r2SCAN+rVV10 run on InOBr [Pmmn] finished: density = 5.49 g/cm^3, E_hull (compound itself excluded from the hull) = -2 meV per atom, cohesive energy (E_coh) = 3.84 eV atom⁻¹
r2SCAN+rVV10 run on Mo2S3 [P21/m] finished: maximum plasma frequency over all directions = 4.64 eV, range of the plasma energy ħω_p over all directions (highest minus lowest) = 3.62 eV
r2SCAN+rVV10 run on Bi2ScO4Cl [P4/mmm] finished: density = 7.53 g/cm^3, E_hull (compound itself excluded from the hull) = 8 meV per atom, cohesive energy (E_coh) = 4.96 eV atom⁻¹
isotropic Eliashberg theory in PBEsol run on HfHgBi [P4/nmm] finished: Tc (isotropic Migdal–Eliashberg) = 0.0 K